Simulation summary

We ran r2SCAN+rVV10 on NH3 adsorbed on a full inhibitor layer of acetic acid (bound by AcOH → C2H3O2* + ½ H2; 6.7 per nm²) on bare Cu(111) (1.48 nm² cell) (remark: includes a rearrangement of the surface) and found that its shortest distance from the molecule's N to the surface's Cu is 2.02 Å, its shortest distance from the molecule's H to the surface's O is 1.94 Å and its net Bader charge of the adsorbed molecule is 0.16 e.